monoclinic Sr2Al in C2/m, monoclinic was studied in r2SCAN, where its nearest neighbours (Al–Al) equals 2.73 Å and its nearest neighbours (Sr–Al) equals 3.38 Å.
Within r2SCAN, orthorhombic CaCo2In5 in Immm, orthorhombic is found to have a nearest neighbours (Ca–Co) of 3.49 Å.
monoclinic Zr2Mn3Ge in C2/m, monoclinic was studied in r2SCAN, where its nearest neighbours (Zr–Ge) equals 3.00 Å.
Within r2SCAN+rVV10, rhombohedral C6H4Br5Mo2S4 in R-3, rhombohedral is found to have a nearest neighbours (C–H) of 1.08 Å, a nearest neighbours (C–C) of 1.34 Å, a nearest neighbours (C–S) of 1.72 Å, a nearest neighbours (Mo–Br) of 2.60 Å and a nearest neighbours (H–Br) of 3.00 Å.
Within r2SCAN, cubic CrCo in Pm-3m, cubic is found to have a nearest neighbours (Cr–Co) of 2.46 Å.
rhombohedral Ba2MgCu2 in R-3m, rhombohedral was studied in r2SCAN+rVV10, where its nearest neighbours (Mg–Cu) equals 2.64 Å and its nearest neighbours (Ba–Cu) equals 3.06 Å.
Ba2Zn in Cmc21 was studied in r2SCAN, where its nearest neighbours (Ba–Zn) equals 3.43 Å.
Within r2SCAN, cubic Cr2MnAl in F-43m, cubic is found to have a nearest neighbours (Cr–Al) of 2.64 Å and a nearest neighbours (Cr–Mn) of 2.64 Å.
monoclinic CaIn2PaTe4 in P2/m, monoclinic was studied in r2SCAN+rVV10, where its nearest neighbours (Pa–Te) equals 3.06 Å, its nearest neighbours (Ca–Te) equals 3.18 Å and its nearest neighbours (In–Te) equals 3.33 Å.
Within r2SCAN+U+rVV10, triclinic Rb6Co3Cl14 in P1, triclinic is found to have a nearest neighbours (Co–Cl) of 2.17 Å and a nearest neighbours (Rb–Cl) of 3.14 Å.
tetragonal Ca5Sn2Bi in I4/mcm, tetragonal was studied in r2SCAN, where its nearest neighbours (Sn–Sn) equals 2.94 Å, its nearest neighbours (Ca–Sn) equals 3.22 Å and its nearest neighbours (Ca–Bi) equals 3.45 Å.
tetragonal BaFeCm2S5 in I4cm, tetragonal was studied in r2SCAN, where its nearest neighbours (Fe–S) equals 2.24 Å, its nearest neighbours (Cm–S) equals 2.75 Å and its nearest neighbours (Ba–S) equals 3.35 Å.
Within r2SCAN+U+rVV10, triclinic Mn(SO4)2 in P-1, triclinic is found to have a nearest neighbours (S–O) of 1.41 Å and a nearest neighbours (Mn–O) of 1.87 Å.
Within r2SCAN, CoAuZn6 in P-1 is found to have a nearest neighbours (Co–Zn) of 2.50 Å, a nearest neighbours (Zn–Zn) of 2.59 Å and a nearest neighbours (Au–Zn) of 2.62 Å.
triclinic La6RhBr10 in P-1, triclinic was studied in r2SCAN+rVV10, where its nearest neighbours (La–Rh) equals 2.75 Å and its nearest neighbours (La–Br) equals 2.94 Å.
Within r2SCAN+U, inverse spinel CuFe2O4 in Imma, orthorhombic is found to have a nearest neighbours (Fe–O) of 1.87 Å and a nearest neighbours (Cu–O) of 1.97 Å.
Sc4FeRh3 in I4/mmm was studied in r2SCAN, where its nearest neighbours (Sc–Rh) equals 2.77 Å and its nearest neighbours (Sc–Fe) equals 2.78 Å.
Within r2SCAN+rVV10, hexagonal Sr3Ca2P3 in P63/mcm, hexagonal is found to have a nearest neighbours (Sr–P) of 2.98 Å and a nearest neighbours (Ca–P) of 3.15 Å.
Within r2SCAN, Sr5Sn2Sb in I4/mcm is found to have a nearest neighbours (Sn–Sn) of 2.98 Å, a nearest neighbours (Sr–Sn) of 3.43 Å and a nearest neighbours (Sr–Sb) of 3.61 Å.
orthorhombic Sr3Cr2O7 in Cmce, orthorhombic was studied in r2SCAN+U, where its nearest neighbours (Cr–O) equals 1.88 Å and its nearest neighbours (Sr–O) equals 2.51 Å.
Within r2SCAN+U, BaAlCr2O8 in P1 is found to have a nearest neighbours (Cr–O) of 1.62 Å, a nearest neighbours (Al–O) of 1.85 Å and a nearest neighbours (Ba–O) of 2.80 Å.
monoclinic BaRuV2O8 in C2/m, monoclinic was studied in r2SCAN, where its nearest neighbours (V–O) equals 1.66 Å, its nearest neighbours (Ru–O) equals 1.96 Å and its nearest neighbours (Ba–O) equals 2.74 Å.
NiPd7 in Fm-3m was studied in r2SCAN, where its nearest neighbours (Ni–Pd) equals 2.74 Å and its nearest neighbours (Pd–Pd) equals 2.74 Å.
triclinic TcSCl3 in P-1, triclinic was studied in r2SCAN+rVV10, where its nearest neighbours (S–S) equals 2.01 Å and its nearest neighbours (Tc–Cl) equals 2.26 Å.